With DFT-r2SCAN, we obtain for hexagonal Gd₂O₃ in P-3m1 a largest local magnetic moment (spin contribution) of 6.753 μ_B. With DFT-PBE, we obtain for LaCeCu₂Sn₂ in P-3m1 (1/1 superlattice) a largest local magnetic moment (spin contribution) of 0.661 μ_B. With DFT-PBEsol, we obtain for VGeO₄ in P-42₁m (2/2 superlattice) a largest local magnetic moment (spin contribution) of 0.980 μ_B. Calculations on GdLaO3 in P3m1 with DFT-PBEsol yield a largest local magnetic moment (spin contribution) of 6.779 μ_B. Calculations on a 2D sheet of CoBr₂ (parallel-stacked bilayer with Br directly above non-interfacial Br) with vdW-DF2 yield a largest local magnetic moment (spin contribution) of 2.503 μ_B and an adhesion energy between the two layers of 0.288 J/m². With rSCAN, we obtain for a sheet of MnBi2Te4 a largest local magnetic moment (spin contribution) of 4.331 μ_B. With DFT-PBEsol, we obtain for Ti₂CoRuPt₂Cu₂ in Pmmm (1/1 superlattice) a largest local magnetic moment (spin contribution) of 0.120 μ_B. With DFT-PBE, we obtain for a sheet of NiBr2 a largest local magnetic moment (spin contribution) of 1.407 μ_B. With DFT (LDA), we obtain for a sheet of NiClBr (two layers, parallel, Cl over Ni) a largest local magnetic moment (spin contribution) of 1.334 μ_B. With r2SCAN+rVV10, we obtain for Cs2V2I3Br3 in P-6m2 (1 + 1 superlattice) a largest local magnetic moment (spin contribution) of 2.650 μ_B. Calculations on Mn₆ZnHgCN in P4mm (1/1 superlattice) with DFT-PBE (remark: doubtful) yield a largest local magnetic moment (spin contribution) of 3.050 μ_B. With PBE+rVV10L+U, we obtain for SbAsFeGaO₆ in R3 (1/1 superlattice) (remark: not the ground state) a largest local magnetic moment (spin contribution) of 4.253 μ_B. With RPBE, we obtain for CsVI₃ in P6₃/mmc a largest local magnetic moment (spin contribution) of 2.995 μ_B. In the lab, it shows an ordered moment of 1.6 μB (CsNiCl3 type, for V, extrapolated to 0 K). With vdW-DF, we obtain for a 2D sheet of VTeSe (two monolayers stacked with a 180° twist, selenium above vanadium) a largest local magnetic moment (spin contribution) of 0.988 μ_B. With DFT-PBE, we obtain for a sheet of VTe2 (two layers, turned 180°, Te over a hollow) a largest local magnetic moment (spin contribution) of 0.919 μ_B. With DFT-PBE, we obtain for Sb₂FeGaO₆ in R3 (remark: not the ground state) a largest local magnetic moment (spin contribution) of 3.653 μ_B. With DFT-PBE, we obtain for MnFeS₂O₈ in Amm2 (2/2 superlattice) a largest local magnetic moment (spin contribution) of 4.131 μ_B. With DFT-HSE06, we obtain for ZnMnS₂ in P3m1 a largest local magnetic moment (spin contribution) of 4.499 μ_B. Calculations on MoVSe₄ in P-6m2 with DFT (LDA) yield a largest local magnetic moment (spin contribution) of 0.586 μ_B. Calculations on KLaTiRuO₆ in P4/mmm (2/2 superlattice) with DFT-PBEsol (remark: doubtful) yield a largest local magnetic moment (spin contribution) of 1.074 μ_B. With DFT-PBE, we obtain for MgFeS₂O₈ in C2/m (1/1 superlattice) a largest local magnetic moment (spin contribution) of 3.608 μ_B. Calculations on a 2D sheet of MnS₂ (two monolayers stacked with a 180° twist, sulfur above manganese) with DFT-r2SCAN yield a largest local magnetic moment (spin contribution) of 2.933 μ_B. With DFT-HSE06, we obtain for a 2D sheet of Cr₂Se₂Te (two monolayers stacked with a 180° twist, tellurium above chromium) a largest local magnetic moment (spin contribution) of 3.355 μ_B. With r2SCAN+rVV10, we obtain for a sheet of CrPCl (two layers, parallel, P over Cl) a largest local magnetic moment (spin contribution) of 2.719 μ_B.